Calculated properties

PBEsol on HSE06 geometries gives the complex formed by yttrium-site calcium and yttrium-site silicon in cubic yttrium oxide (charge -1, spin 1/2, on the Y site with 6 O at a mean 2.28 Å and the Y site with 6 O at a mean 2.28 Å, about C1 symmetry, nucleus: Y with 6 O at 2.20 to 2.66 Å, with the most spin) (remark: hardly checked against measurements for such a metal; this charge is never the stable one; the orbital term is left out, and may be large; the isotropic part lacks core polarization) an isotropic ⁸⁹Y hyperfine coupling a of -78.8 MHz and an axial ⁸⁹Y hyperfine coupling b (A∥ = a + 2b) of -3.66 MHz.